{"formula": "O3 on clean Ni(111)", "case": "coverage 1.20 per nm², reacted: split into 3 × O (on Ni), 2 O-O bonds opened", "xc": "r2SCAN+rVV10", "remark": "this method missed its lab check; other products may be lower", "reactive adsorption energy from the gas (negative if exothermic) [eV]": -9.42}
{"formula": "V_O–2H complex near the interface of a-Al2O3 on a-InGaZn4O7", "case": "d_int = 0.2 Å (in a-InGaZn4O7, from interface #2)", "xc": "r²SCAN", "remark": "one site in one model; a lower structure may be missing; includes a wider rearrangement of the stack; not checked against measurements", "binding energy (positive if bound) relative to 2 separate atoms of interstitial H 6.9 Å into the amorphous InGaZn4O7 (Fermi level at the CBM of amorphous InGaZn4O7) [eV]": -0.35}
{"formula": "a single Ru adatom at an A step (with a square microfacet), with Ti in every third site of its edge, of Ru(0001)", "xc": "transition-state theory on r2SCAN+rVV10 with PBEsol's prefactor", "remark": "this method missed its lab check on barriers; the adatom is metastable, as it's lower once it enters or rearranges the surface; the slab's magnetism may be an artefact; the added element's arrangement is assumed; the prefactor is assumed, and may be tenfold off", "rate per path of descending the step by exchange (25 °C) [s⁻¹]": 4.6e+07, "rate per path of descending the step by exchange (100 °C) [s⁻¹]": 4.4e+08, "rate per path of descending the step by exchange (250 °C) [s⁻¹]": 5.7e+09, "rate per path of descending the step by exchange (400 °C) [s⁻¹]": 2.4e+10}
{"formula": "chlorine-terminated m-HfO2(-111) with a Cl surface density of 9.2 nm⁻²", "case": "reaction Hf* + 4 Cl* + 3 HBr(g) → Hf vacancy + HfClBr3(g) + 3 HCl(g) at a top Hf atom (originally bonded to 4 O and 3 Cl), 1.31 nm² supercell", "xc": "RPBE//r2SCAN+rVV10", "remark": "r2SCAN+rVV10 missed its lab check on which materials etch; includes the strain of a crowded layer; may include a rearrangement of the surface", "overall reaction energy per atom removed [eV]": -2.41}
{"formula": "amorphous phase of In-Ga-Zn-O with 2:1:1 cation stoichiometry", "case": "Zn atom (bonded to 4 O; 3.48 Å from the defect) at interstitial H (charge +1; as a hydroxyl; nearest metals Zn at 2.5 Å, In at 2.5 Å, In at 2.6 Å, Ga at 2.7 Å and In at 3.1 Å)", "xc": "r²SCAN", "remark": "such values missed their lab check; a learned potential made the glass", "quadrupole coupling C_Q of ⁶⁷Zn [MHz]": -24.5, "field-gradient asymmetry η": 0.86}
{"formula": "amorphous InGaZnO4 of low density (5.53 g/cm³)", "case": "O atom (bonded to 2 In and 2 Zn at 2.00 to 2.21 Å), defect-free, quenched sample 6", "xc": "LAK on r2SCAN geometries", "remark": "such values missed their lab check; a learned potential made the glass", "quadrupole coupling C_Q of ¹⁷O [MHz]": 2.20}
{"formula": "amorphous phase of In-Ga-Zn-O with 1:1:2 cation stoichiometry", "case": "O atom (neighbours Zn at 1.94 Å (which has 4 O), In at 2.13 Å (5 O), In at 2.27 Å (4 O), In at 2.38 Å (5 O); 3.78 Å from the defect) at an O vacancy (charge 0; the missing O was bonded to 2 In and 1 Ga; nearest metals In at 2.0 Å, In at 2.4 Å, Ga at 2.6 Å, Zn at 3.1 Å and In at 3.8 Å)", "xc": "r2SCAN ΔSCF", "remark": "not checked against measurements; a learned potential made the glass", "core-level O 1s binding-energy shift (relative to its element's mean in the defect-free film) [eV]": -0.10}
{"formula": "gaseous Ti(NMe2)(OH)2⁻", "case": "anion of: (dimethylamido)dihydroxotitanium", "xc": "ωB97M-V//ωB97X-D3(BJ)", "remark": "a ground state's spin is unsure", "ground-state spin multiplicity": 1}
{"formula": "the aqueous cleavage of the Si-N bond of SiF3-NHSiH3 (a cluster model of silicon nitride) by water (helped by NH3)", "case": "3 further explicit waters, etchant at 1 mol/L, associative path", "xc": "ωB97M-V/C-PCM//B3LYP-D4", "remark": "this method missed its lab check; the change with temperature is unreliable; ωB97M-V's Si-N barriers are far below those from measured etch rates", "log10 of the Eyring rate per bond in s⁻¹ (80 °C, 1 mol/L of etchant)": 6.5}
{"formula": "gas-phase reaction MoF6 → MoF5 + F", "xc": "a collision-limit estimate on r2SCAN-D4//PBE0-D3(BJ)", "remark": "not checked against measurements", "log10 of an upper bound on the high-pressure rate constant in s⁻¹ (200 °C)": -26.0, "log10 of an upper bound on the high-pressure rate constant in s⁻¹ (300 °C)": -18.2, "log10 of an upper bound on the high-pressure rate constant in s⁻¹ (400 °C)": -12.7}
{"formula": "bare, unpassivated (001) surface of the C54 polymorph of TiSi2", "case": "N atom (bonded to 2 C and Si) of intact adsorbed SiMe2(NMe2)2, coverage = 0.64/nm2", "xc": "r2SCAN ΔSCF on r2SCAN+rVV10 geometries", "remark": "not checked against measurements; the thin slab distorts; the surface is metastable, as it has a lower form", "initial-state part of the N 1s shift (relative to N bonded to 2 C and Si in gaseous SiMe2(NMe2)2, after adding the adsorbate-free surface's work function) [eV]": 1.48}
{"formula": "Mo(110)-(2×1) with 0.5 ML of O in threefold hollow sites", "case": "C atom (bonded to 3 H and Si; one of 2 alike) of intact adsorbed SiMe2(NMe2)2, coverage = 0.89/nm2", "xc": "RPBE ΔSCF on r2SCAN+rVV10 geometries", "remark": "its lab check passed, but had no case like this; the hole is probably overscreened in this small cell", "core-level C 1s binding energy (from the Fermi level, calibrated to one measured line) [eV]": 284.05}
{"formula": "amorphous phase of In-Ga-Zn-O with 1:2:1 cation stoichiometry", "case": "O atom (bonded to 2 Ga and 1 Zn; 2.77 Å from the defect) (the higher in coupling of 2 such) at an O vacancy holding one H (charge -1; as H on metal; the missing O was bonded to 1 In, 1 Ga and 1 Zn; nearest metals Ga at 1.7 Å, In at 2.1 Å, Zn at 2.5 Å, Ga at 2.9 Å and Ga at 3.1 Å)", "xc": "r²SCAN", "remark": "such values missed their lab check; a learned potential made the glass; it may ionize in a larger cell; metals trap two of the electrons, and in HSE06 such forms are almost never as stable as charge +1", "quadrupole coupling C_Q of ¹⁷O [MHz]": 3.75, "field-gradient asymmetry η": 0.42}
{"formula": "clean TiN (100) facet", "case": "reaction Mo(PhEt)2 → C16H19Mo* + H* (by C-H scission, on the surface's metal atoms; Mo(PhEt)2 = bis(ethylbenzene)molybdenum) at a full inhibitor layer of pyridine (bound by pyridine → C5H4N* + ½ H2; 4.5 per nm²), less one molecule per cell,, surface cell area 1.78 nm²", "xc": "optB88-vdW//r2SCAN+rVV10", "remark": "not checked against measurements; a structure isn't fully relaxed; other bonds change too", "reaction energy (from the separated reactants to the adsorbed products) [eV]": -0.19}
{"formula": "amorphous SiO2 surface with an OH density of 4.1 nm⁻²", "case": "reaction O-H* + O-Si(SiCl3)Cl2* → (O)2Si(SiCl3)Cl* + HCl (later ligand exchange; following O-H* + Si2Cl6 → O-Si(SiCl3)Cl2* + HCl; the grafted Si is bonded to one O of the surface; SiCl3 = trichlorosilyl), 1.45 nm² supercell", "xc": "r2SCAN+rVV10", "remark": "one patch of a glass that a learned potential made", "H-Cl distance at the transition state (a bond that the reaction forms) [Å]": 1.90, "Si-O distance at the transition state (a bond that the reaction forms) [Å]": 1.88, "O-H distance at the transition state (a bond that the reaction breaks) [Å]": 1.02, "Si-Cl distance at the transition state (a bond that the reaction breaks) [Å]": 2.56, "lower bound on the transition state's imaginary frequency [cm-1]": 93}
{"formula": "hexagonal La2O3", "sg": "P-3m1", "case": "Ta on La's site", "xc": "r²SCAN", "remark": "this charge state isn't settled", "Bader charge of the Ta atom (defect charge -2) [e]": 1.25}